First-principles data

With r2SCAN, we obtain for an O atom (bonded to 1 Ga and 3 Zn; 2.90 Å from the defect) at an O vacancy (charge +2; the missing O was bonded to 1 Ga and 3 Zn; nearest metals Zn at 2.5 Å, Zn at 2.7 Å, Zn at 2.8 Å, Zn at 2.9 Å and Ga at 3.0 Å) in amorphous GaZnO_x (Ga/Zn = 1/2) (remark: such values missed their lab check; a learned potential made the glass; includes a lasting rearrangement of the glass) a ¹⁷O quadrupole coupling constant (C_Q) of -2.54 MHz and an EFG asymmetry parameter η of 0.69.
With HSE06 on r2SCAN geometries, we obtain for an O atom (bonded to 1 In, 1 Ga and 2 Zn; 3.43 Å from the defect) at an O vacancy (charge +2; the missing O was bonded to 1 In, 1 Ga and 1 Zn; nearest metals Zn at 2.4 Å, Ga at 2.8 Å, In at 2.9 Å, Ga at 3.1 Å and Ga at 3.2 Å) in amorphous In-Ga-Zn-O (In:Ga:Zn = 1:2:1) (remark: such values missed their lab check; a learned potential made the glass) a ¹⁷O quadrupole coupling constant (C_Q) of 4.28 MHz.
With HSE06 on r2SCAN geometries, we obtain for an O atom (bonded to 1 In and 3 Zn; 2.98 Å from the defect) at an O vacancy holding one H (charge +1; as H on metal; the missing O was bonded to 1 In and 2 Zn; nearest metals Zn at 1.9 Å, In at 1.9 Å, Zn at 2.4 Å, In at 3.4 Å and In at 3.5 Å) in amorphous InZnO_x (In/Zn = 2/1) (remark: such values missed their lab check; a learned potential made the glass) a ¹⁷O quadrupole coupling constant (C_Q) of -3.22 MHz.
With HSE06 on r2SCAN geometries, we obtain for an O atom (bonded to 4 Ga at 1.91 to 2.23 Å) in amorphous Ga2O3 (defect-free, quenched sample 8) (remark: such values missed their lab check; a learned potential made the glass) a ¹⁷O quadrupole coupling constant (C_Q) of 2.32 MHz.
Calculations on an O atom (bonded to 3 In and 1 Ga; 3.29 Å from the defect) at interstitial H (charge -1; as H on metal; nearest metals Ga at 1.7 Å, Ga at 2.0 Å, In at 3.1 Å, In at 3.1 Å and In at 3.3 Å) in amorphous InGaO_x (In/Ga = 1/1) with HSE06 on r2SCAN geometries (remark: such values missed their lab check; a learned potential made the glass; usually not the lowest form at this charge) yield a ¹⁷O quadrupole coupling constant (C_Q) of 1.75 MHz.
Calculations on an O atom (bonded to 1 In and 2 Zn; 2.72 Å from the defect) at interstitial H (charge -1; as H on metal; nearest metals Zn at 1.6 Å, Zn at 1.7 Å, In at 3.3 Å, Zn at 3.5 Å and In at 3.6 Å) in amorphous InZnO_x (In/Zn = 1/1) with r2SCAN (remark: such values missed their lab check; a learned potential made the glass; usually not the lowest form at this charge; the sign means little, as η is near 1) yield a ¹⁷O quadrupole coupling constant (C_Q) of 5.03 MHz and an EFG asymmetry parameter η of 0.91.
Calculations on an O atom (bonded to 1 In and 3 Zn; 2.87 Å from the defect) at an O vacancy holding two H (charge +2; as one H on metal and a hydroxyl; the missing O was bonded to 1 Ga and 3 Zn; nearest metals Zn at 1.8 Å, Zn at 1.9 Å, Ga at 2.2 Å, Zn at 2.9 Å and Ga at 3.3 Å) in amorphous In-Ga-Zn-O (In:Ga:Zn = 1:3:2) with LAK on r2SCAN geometries (remark: such values missed their lab check; a learned potential made the glass) yield a ¹⁷O quadrupole coupling constant (C_Q) of 2.69 MHz.
With LAK on r2SCAN geometries, we obtain for an O atom (bonded to 1 In and 2 Ga; 3.83 Å from the defect) at interstitial H (charge -1; as H on metal; nearest metals Ga at 1.6 Å, In at 2.0 Å, Zn at 3.0 Å, Ga at 3.1 Å and In at 3.5 Å) in amorphous In-Ga-Zn-O (In:Ga:Zn = 2:3:1) (remark: such values missed their lab check; a learned potential made the glass; usually not the lowest form at this charge; includes a lasting rearrangement of the glass) a ¹⁷O quadrupole coupling constant (C_Q) of 5.35 MHz.